PET-OMAD-S+D3(BJ) (machine-learned potential) predicts that Sb2SeTe2 (C2/m, No. 12) has a heat of formation of -0.13 eV/atom.
PBEsol gives ordered In0.5Al0.5N (R3m, No. 160) (remark: doubtful: it includes the strain energy of another functional's geometry) a heat of formation of -0.61 eV/atom.
SevenNet-l3i5+D3(BJ) (machine-learned potential) predicts that rhombohedral BaTiO3 (R3m) has a heat of formation of -3.18 eV/atom. Experiment gives BaTiO3 (P4mm) a formation enthalpy of -1659.8 kJ/mol (298 K).
PBEsol gives ordered Mg0.5Zn0.5Se (P3m1, No. 156) a heat of formation of -0.92 eV/atom.
PBEsol gives ZnNi2O4 (Fd-3m) a heat of formation of -1.06 eV/atom.
PBE predicts that Pb4SeTe3 (R-3m) has a heat of formation of -0.45 eV/atom.
PBEsol predicts that Mg4Sb2O (I4/mmm, No. 139) has a heat of formation of -1.02 eV/atom.
LDA predicts that ordered Sn0.25Ge0.75 (P-4m2, No. 115) has a heat of formation of 0.05 eV/atom.
PBE predicts that ordered Hf0.5Zr0.5N (P-6m2, No. 187) has a heat of formation of -1.72 eV/atom.
r2SCAN predicts that MoC2 (P6_222, No. 180) has a heat of formation of 1.24 eV/atom.
PBE gives Ba2ZrTiO6 (P4/mmm, No. 123) (remark: doubtful: it includes the strain energy of another functional's geometry) a heat of formation of -3.16 eV/atom.
PBE+U predicts that EuTiGe3O9 (P-6c2, No. 188) has a heat of formation of -2.60 eV/atom.